Crystal; Symmetry; Theory; Remark; Result
double perovskite LiNd₂OsO₆ (011) surface; -; r2SCAN meta-GGA; may be polar; surface energy 1.24 J/m2
titanium cobalt carbide (Ti₄CoC₂); Cmcm, No. 63; r2SCAN meta-GGA; -; formation energy -0.67 eV/atom
Ba4Zn3Fe2Ge3O16; P21; r2SCAN meta-GGA; -; volume 15.4 Å³/atom
Be6Al2O9; P-31m; HSE06 hybrid DFT; -; volume 7.5 Å³/atom
FeV(BO₃)₂; P2/c, No. 13; r2SCAN+U; -; calculated least direct gap 1.54 eV
Fe₃IrPd₂ intermetallic; Cmmm, No. 65; r2SCAN meta-GGA; -; volume 13.6 Å³/atom
ZrO(NO₂)₂; Imm2, No. 44; r2SCAN+rVV10; -; volume 13.6 Å³/atom
hafnium tungsten oxide (HfWO₅); P1̄, No. 2; HSE06+D3; -; volume 12.7 Å³/atom